First-principles data

gaseous NFCl2⁻, doublet, in loosely held pieces, anion of: dichlorofluoroamine by ωB97X-D3(BJ) -> Hirshfeld atomic charge of N -0.05 e, Hirshfeld atomic charge of F -0.09 e, lowest Cl Hirshfeld atomic charge -0.80 e, highest net charge on an individual chlorine atom from Hirshfeld population analysis -0.06 e, N Hirshfeld spin population 0.69, F Hirshfeld spin population 0.09
gaseous PhCN⁻, doublet, anion of: benzonitrile by ωB97X-D3(BJ) -> Hirshfeld atomic charge of N -0.39 e, minimum q<sub>Hirshfeld</sub> over C atoms not bonded to H -0.12 e, max. Hirshfeld charge per C atom bearing no H 0.00 e, Hirshfeld q<sub>min</sub>(CH) -0.16 e, Hirshfeld charge of the most positive CH group -0.07 e, N Hirshfeld spin population 0.17
gaseous NH2Br⁺, doublet, cation of: bromoamine by ωB97X-D3(BJ) -> Hirshfeld atomic charge of N 0.01 e, charge on each hydrogen atom by Hirshfeld partitioning 0.23 e, Hirshfeld atomic charge of Br 0.53 e, N Hirshfeld spin population 0.51, Hirshfeld spin on each H 0.02, Br Hirshfeld spin population 0.45
gaseous NClBr⁺, singlet, cation of: bromochloronitrogen by ωB97X-D3(BJ) -> Hirshfeld atomic charge of N 0.07 e, Hirshfeld atomic charge of Cl 0.42 e, Hirshfeld atomic charge of Br 0.51 e